Calculated properties

[r2SCAN] amorphous indium gallium oxide with an atomic In:Ga ratio of 3:1, Ga atom (with a share of the trapped electrons; neighbours O at 1.88, 1.92 and 1.96 Å; nearest metal In at 2.78 Å; 1.61 Å from the defect) at an O vacancy (charge 0; the missing O was bonded to 2 In and 1 Ga; nearest metals Ga at 1.6 Å, In at 2.0 Å, In at 2.6 Å, In at 2.9 Å and In at 3.7 Å) (remark: such values missed their lab check; a learned potential made the glass): NQCC C_Q for Ga-71 = -21.6 MHz, EFG asymmetry parameter η = 0.51
[HSE06 on r2SCAN geometries] amorphous InGaZnO4, Ga atom (bonded to 4 O; 3.73 Å from the defect) at an O vacancy holding one H (charge +1; as H on metal; the missing O was bonded to 2 In, 1 Ga and 1 Zn; nearest metals Ga at 1.7 Å, In at 2.4 Å, Zn at 2.6 Å, In at 2.8 Å and Zn at 3.2 Å) (remark: such values missed their lab check; a learned potential made the glass): NQCC C_Q for Ga-71 = 24.5 MHz